{"compound": "HfNbCSn", "space_group": "P-6m2", "method": "r2SCAN meta-GGA", "formation energy [eV per atom]": -0.67}
{"compound": "Cd3Hg3S2Se4", "space_group": "P3m1", "method": "DFT (PBEsol)", "formation energy [eV per atom]": -0.39}
{"compound": "ordered Ca3Mg0.5Cd1.5Ga", "space_group": "I4mm", "method": "r2SCAN meta-GGA", "formation energy [eV per atom]": -0.36}
{"compound": "Pt3C", "space_group": "R-3c", "method": "HSE06 hybrid DFT", "formation energy [eV per atom]": 0.30}